DFT results

Task: estimate the PBE0-D3(BJ)/SMD//B3LYP-D4 result for the aqueous hydrolysis of the Si–N bond in the silicon nitride cluster model SiF3–N(SiH3)2, assisted by acetic acid (explicit solvation by 3 further H2O, 1 mol dm⁻³ etchant, by an associative mechanism) (remark: this method missed its lab check; in ωB97M-V/SMD it lies below a neighboring minimum, so is no barrier from that side).
Answer: Gibbs energy of the second transition state relative to the separated reactants (H transfer, 25 °C) 3.7 kJ/mol